First-principles data

[PBEsol] HfAl (space group P-6m2), uniaxially strained by -1% along [1-100]: avg. transverse strain εT = 0.407 %
[PBEsol] ScP (space group P6_3/mmc), using the TiP cell parameters: lowest ω_opt(Γ) (< 0 if imaginary) = 152.9 1/cm
[PBE+D3(BJ)] Mg2SnSe3 (space group Immm): reciprocal of the direction-averaged inverse hole effective mass = 0.208 mₑ
[PBEsol] Cs2Pb2Cl3Br3 (space group P-4m2): cell parameter a = 5.748 Å, cell length c = 11.49 Å, calculated density = 4.488 g/cm3, mean NN distance = 3.086 Å
[PBE] PbCl2-type BaF2: calculated electronic band gap = 6.69 eV [expt.: BaF2 (Fm-3m): band gap 10.59 eV]
[PET-OMAD-S (machine-learned potential)] SnGe (space group P63mc), +2.4% biaxial strain in the (11-20) plane, other dimensions held: lowest ω_opt(Γ) (< 0 if imaginary) = 38.10 1/cm
[PET-OMat-S (machine-learned potential)] Mn2NiCd (space group P4/mmm): lowest ω_opt(Γ) (< 0 if imaginary) = 100.8 1/cm
[PBE] Sn4Ge3Si3 (space group Imm2), uniaxially strained by +1.5% along [001]: N(E) within ~0.2 eV of EF = 0.087 states/eV per atom, strain energy = 1.220 meV atom⁻¹, σ_uniaxial (tensile > 0) = 0.981 GPa
[HSE06@PBE] Li2TaNbO6 (space group R3), +1.12% shear strain between [11-20] and [0001]: calculated minimum direct band gap = 5.481 eV
[PET-OMat-S (machine-learned potential)] cubic ZrN, uniaxially strained by +3% along [111] (remark: without LO-TO splitting): ω_max(Γ) = 457 1/cm
[r²SCAN] W2S3Se, two-dimensional crystal, +4% uniaxial strain along the shortest lattice vector: calculated minimum direct band gap = 1.650 eV
[PBE] orthorhombic MgGeN2, uniaxial strain ∥ [010]: +3%, transverse dimensions constant: reciprocal of the direction-averaged inverse hole effective mass = 0.545 mₑ